DFT results

- (100) Ag<sub>3</sub>LiCl<sub>4</sub> surface (C2/m), 19.1 Å film: HSE06@PBE electron affinity 4.14 eV
- WMoNbS<sub>6</sub> (P1), 2D sheet, 1 layer: PBE+D3(BJ) mean distance to the nearest neighbour 2.415 Å, height between the outermost atoms 3.115 Å, lattice constant a 5.579 Å
- (10-10) Ti<sub>2</sub>CN surface (R-3m), 4.3 Å film: PW91 theoretical band gap 0.00 eV
- Bi<sub>6</sub>Sb<sub>2</sub>SeS<sub>11</sub>, 2D sheet: HSE06@PBE (remark: doubtful) electron affinity 5.03 eV
- Ga<sub>2</sub>AlIn<sub>5</sub>Te<sub>8</sub> (C2): PET-OMat-S (machine-learned potential) elastic Debye temperature 152.1 K
- (001) B1 columbium carbide surface, 6.7 Å film: PW91 (remark: doubtful: it includes the strain energy of another functional's geometry) surface energy 1.42 J/m2; vs lab value: NbC (Fm-3m): mean surface energy 2.35 J/m²
- (100) AuCoAs<sub>2</sub>S<sub>2</sub> surface (P2<sub>1</sub>), 17.6 Å film: MACE-MPA-0 (machine-learned potential) surface energy 0.59 J/m2
- (10-11) 3R-calcium disilicide surface (R-3m), 16.1 Å film: LDA density of states within about 0.2 eV of the Fermi level 0.370 states/eV per atom